reaction Co(acac)3(g) + 2 SiH3CH3(g) → CoSi2(s) + 11/5 CH2CCCCH2(g) + 6 CO(g) + 121/10 H2(g), acac: acetylacetonate by ωB97M(2) with measured sublimation enthalpies and rev-vdW-DF2's formation energy of the solid (remark: the same calculation in ωB97M-V missed its lab check) → enthalpy of reaction at 298 K 16.03 eV
reaction 6 AlH3(N(CH3)3)(g) + 2 WOF4(g) → W(s) + WO2F2(g) + 6 AlF(g) + 6 N(CH3)3(g) + 9 H2(g) by ωB97M(2) with measured sublimation enthalpies (remark: the same calculation in ωB97M-V missed its lab check) → enthalpy of reaction at 298 K 4.13 eV
the reaction ScCp2Cl(g) + 5/14 Si3H8(g) → ScSi(s) + 2 CpH(g) + 1/14 SiCl2(g) + 6/7 HCl(g) by CCSD(T) with measured sublimation enthalpies and rev-vdW-DF2's formation energy of the solid → enthalpy of reaction at 298 K 2.55 eV
reaction Co(iPr-amd)2(g) + Si2H6(g) → Co(s) + 2 SiH3N(C(CH3)(NCH(CH3)2))(CH(CH3)2)(g), iPr-amd: N,N'-diisopropylacetamidinate by ωB97M-V with measured sublimation enthalpies (remark: this method missed its lab check) → enthalpy of reaction at 298 K -2.03 eV
the reaction Cu(hfac)(cod)(g) + 13/2 H2O2(g) → Cu(s) + cyclo[CH2CHCHCH2CHCHCHCH](g) + 5 CO2(g) + 5 H2O(g) + 6 HF(g), cod: 1,5-cyclooctadiene, hfac: hexafluoroacetylacetonate by ωB97M-V with measured sublimation enthalpies (remark: this method missed its lab check) → enthalpy of reaction at 298 K -22.18 eV
the reaction Ru(Me-amd)2(CO)2(g) + 1/2 O2(g) → Ru(s) + 2 CH3NC(CH3)NCH2(g) + 2 CO(g) + H2O(g), Me-amd: N,N'-dimethylacetamidinate by CCSD(T) with measured sublimation enthalpies → enthalpy of reaction at 298 K 0.99 eV
reaction MoCl4(g) + 2 SiH3Cl(g) → MoSi2(s) + 6 HCl(g) by CCSD(T) with measured sublimation enthalpies and rev-vdW-DF2's formation energy of the solid → enthalpy of reaction at 298 K -1.13 eV
reaction Pt(acac)2(g) + 3/4 CH3CH(CH3)OH(g) → Pt(s) + 7/4 Hacac(g) + 3/4 CH3C(CH3)O(g) + 3/8 C2H4(g) + 1/2 CO(g), Hacac: acetylacetone (enol), acac: acetylacetonate by ωB97M-V with measured sublimation enthalpies (remark: this method missed its lab check) → enthalpy of reaction at 298 K -0.91 eV
overall reaction NiCl2(g) + (1/4) Si2H6(g) → Ni(s) + (1/2) SiCl4(g) + (3/4) H2(g) by ωB97M(2) with measured sublimation enthalpies (remark: the same calculation in ωB97M-V missed its lab check) → enthalpy of reaction at 298 K -2.66 eV